DFT results

Within HISS, an N dangling bond back-bonded to two Si with H added, near the interface of Si3N4 with the polar faces of Al0.25Ga0.75N (2.8 Å into the amorphous Si3N4 from interface 1, the metal face, (0001), of Al0.25Ga0.75N against Si3N4) (remark: one site in one model; a metastable level in HSE06; a lower structure may be missing; the carrier is trapped on other atoms nearby; the same calculation in HSE06 missed its lab check) is found to have a thermodynamic charge-state transition energy (+1/0) from the valence band top of Al0.25Ga0.75N of 1.11 eV.
a bilayer of α-In2Se3-type Ga2Te3 (fourfold side down) on α-In2Se3-type Ga2Te3 (fourfold side up) sliding from AcBbA BaAcB to AcBbA CbBaC stacking (sites lettered from the bottom, anions in capitals) was studied in r²SCAN+rVV10 (remark: not checked against measurements), where its magnitude of the electrostatic potential step across a lone α-In2Se3-type Ga2Te3 layer on this lattice equals 0.88 V.